Simulation summary

compound, symmetry, method, remark, highest Γ-point phonon frequency [cm^-1]
LaSc5Al4, P4/mmm, GGA-PBEsol, without LO-TO splitting, 290
NiCu2Al2, Cm, GGA-PBEsol, without LO-TO splitting, 383
C1 Cr1 Ti1, "R3m, rhombohedral", GGA-PBEsol, without LO-TO splitting, 719
Al5 Co4 Zn1, "P4/mmm, tetragonal", GGA-PBEsol, without LO-TO splitting, 408